Within PBEsol ΔSCF on r2SCAN+rVV10 geometries, an I atom (bonded to Ti, and to 3 Ir of the surface; one of 2 alike) of intact adsorbed TiI4 on (111) surface of iridium with 25% of its fcc hollows occupied by oxygen in a 2×2 superstructure (coverage 0.98 per nm²) (remark: not checked against measurements; at best metastable, as a reacted form is lower; a bond of the surface opens) is found to have a core-level I 3d5/2 binding-energy shift (relative to I bonded to Ti in gaseous titanium tetraiodide, after adding the adsorbate-free surface's work function) of -0.63 eV.

Within DFT-r2SCAN, interstitial Pt in C-type yttrium sesquioxide (in the lowest form on its migration path) (remark: not checked against measurements) is found to have a defect relaxation volume for q = 0 of 21.4 Å³.

a near-interface V_O–F defect in the m-HfO2(001)/a-SiO2 stack (0.5 Å into the monoclinic HfO2 from interface 2) was studied in DFT-HSE06 (remark: one site in one model; includes a wider rearrangement of the stack; not checked against measurements), where its binding energy (positive if bound) relative to interstitial F 4.7 Å into the amorphous SiO2 (Fermi level at the VBM of monoclinic HfO2) equals 3.75 eV, its binding energy (positive if bound) relative to interstitial F 4.7 Å into the amorphous SiO2 (Fermi level at mid-gap of monoclinic HfO2) equals 3.75 eV and its binding energy (positive if bound) relative to interstitial F 4.7 Å into the amorphous SiO2 (Fermi level at the CBM of monoclinic HfO2) equals 2.24 eV.

Within r2SCAN+rVV10, OH on Te's site in free-standing monolayer GaTe (remark: such values missed their lab check) is found to have a (0/+1) donor level above the valence band of 0.81 eV, a (0/+1) donor level below the conduction band of 1.04 eV, an ε(+1/0) vs. vacuum of -4.73 eV, a (-1/0) acceptor level above the valence band of 1.23 eV, a (-1/0) acceptor level below the conduction band of 0.61 eV and an ε(0/-1) vs. vacuum of -4.30 eV.

Within rev-vdW-DF2, an ordered monolayer of the sulfonic acid C18H38O3S (R-SO3H → RSO3* + H*, R = octadecyl, H* on a surface anion) on bare rutile GeO2(110) (remark: not checked against measurements; sensitive to the slab's thickness; a small difference, which magnifies errors) is found to have an incremental reaction energy per added molecule (2.80 → 3.74 nm⁻², negative if exothermic) of -2.4 eV.

an SnS-type monolayer of Si2SeTe (Si and Se above, Si and Te below) (uniform polarization reversal at fixed lattice) was studied in r2SCAN+rVV10 (remark: not checked against measurements; the gap closes away from the polar form, so it's sensitive to the k-mesh), where its activation barrier for polarization switching equals 346.75 meV per 4-atom cell.

The etch step (*O)2SiF2 + H2O(g) → (*O)SiF2(OH) + *OH (H2O breaking the Si-O back bond; once the site has reacted with 1 HF) on α-cristobalite SiO2(101) with 4.9 NH2 per nm² (1.63 nm² cell) was studied in rev-vdW-DF2//r2SCAN+rVV10 (remark: r2SCAN+rVV10 missed its lab check on barriers; the surface is metastable, as it has a lower form), where its Ea (from the adsorbed state) equals 1.24 eV, its transition-state energy relative to the separated reactants equals 0.80 eV and its reverse barrier equals 0.70 eV.

Within LDA on r2SCAN+rVV10 geometries, a shorted capacitor of polar (Pca21) HfO2 (001) between W(110) electrodes (8 cation planes thick, bcc W strained to fit the film, abrupt single-domain model, polarization counted from cubic fluorite, with 1/2 H added for each outermost cation at its top interface, polarized toward the top interface) (remark: not checked against measurements) is found to have an Ez in the film (+z along the out-of-plane polarization) of 1.8 MV/cm.

Within PBEsol on HSE06 geometries, a Ta atom occupying an Al lattice site in wurtzite aluminium nitride (space group P63mc, #186) (charge -1, spin 3/2, about Cs symmetry, nucleus: Ta with 5 N at 2.08 to 2.79 Å, part of the defect and with the most spin) (remark: sensitive to the k-mesh) is found to have a N↑ − N↓ in the atom's Voronoi cell of 1.476 electrons.

One impact of a neutral 50 eV Ar atom on initially clean buckled-dimer Si(100)-p(2×2) with 13.5 F atoms added per nm² (incident at 30° from the normal, on a line that passes 1.53 Å from F 1.0 Å above the top and 1.74 Å from F 0.9 Å above the top, slab at 0 K) was studied in PBEsol on r2SCAN geometries (remark: not checked against measurements; a longer run might end differently; one trajectory, not a mean), where its reaction energy for initial slab + free projectile → relaxed slab + outgoing species at rest equals 4.99 eV.

Within DD-r2SCAN, an Y atom occupying a Zr lattice site neighboring a Ta atom occupying a Hf lattice site in ordered Hf0.5Zr0.5O2 (space group Pc, #7) (an ordered alloy, in its lowest form at each charge) (remark: not checked against measurements) is found to have a lowest eigenvalue of the elastic dipole tensor in charge state 0 (positive for lattice expansion) of 2.1 eV, a middle principal value of the elastic dipole tensor Pij at q = 0 (positive = expands the crystal) of 3.2 eV and a maximum eigenvalue of the elastic dipole tensor Pij for q = 0 (positive = expansive) of 7.3 eV.

Within r2SCAN-D4/SMD//B3LYP-D4, the aqueous cleavage of the Ga-O bond of Ga(OH)2(H2O)-OSi(OH)3 (a cluster model of a silicate of Ga) by HF with H3O⁺ (3 further explicit waters, etchant at 1 mol/L, its parts already together, a path on which the metal first binds the new group) (remark: this method missed its lab check; the change with temperature is unreliable; the metal has fewer neighbors than in many solids, so may react far more easily than its film; the metal may hold too few waters; ωB97M-V's barriers on metals are below measured ones; forms with a further bridge, which can be much lower, were left out) is found to have a log₁₀(k_TST/s⁻¹) per bond (80 °C, [preassociated etchant] = 1 M) of 6.1.

Within collision-limit rate theory on ωB97M-V//ωB97X-D3(BJ), the bimolecular gas-phase exchange Hf(CH3)2I2 + Al(CH3)3 → Hf(CH3)3I + Al(CH3)2I (remark: not checked against measurements; no saddle was found, and the real rate may be far lower) is found to have an upper bound on log₁₀(k∞/k_coll) at 100 °C of -3.2, an upper bound on log₁₀(k∞/k_coll) at 200 °C of -2.3, an upper bound on log₁₀(k∞/k_coll) at 300 °C of -1.8 and an upper bound on log₁₀(k∞/k_coll) at 400 °C of -1.4.

Within DFT (LDA), RP-phase Ba4Zr3O10 ((001) film at -2% biaxial strain, space group Cmce, the ideal Ruddlesden-Popper cell's axes a ≤ b) (remark: not checked against measurements; the Ruddlesden-Popper cell can't hold tilts that may lower it) is found to have an a-axis length of 4.067 angstrom, a b lattice parameter of 4.067 angstrom, a lattice parameter c of 30.302 angstrom, a V_cell/Z of 250.64 Å³ and a mean octahedron–anion–octahedron bond angle of 168.6 °.

Pd/β-Si3N4(0001) (single adatom, clean surface) was studied in rev-vdW-DF2 (remark: the same calculation in r2SCAN+rVV10 missed its lab check on metal adatoms; the surface is metastable, as it has a lower form), where its atomic adsorption energy with respect to the isolated atom (negative means binding) equals -4.049 eV.

Within DFT-HSE06, Co on Al's site in rhombohedral LaAlO3 (space group R-3c) (in its lowest form at each charge) (remark: rough, as the host's stress is far from linear; the supercell may bias an open shell's anisotropy; a doubtful electronic state; not checked against measurements) is found to have a dE_f/dε_∥ ((001) biaxial strain, tension positive, charge state +1, EF = E_VBM) of 3 meV/% and a linear coefficient of E_f(ε) for uniaxial stress in the [100] direction, ε > 0 in tension, charge state +1, εF at the VBM of 1 meV/%.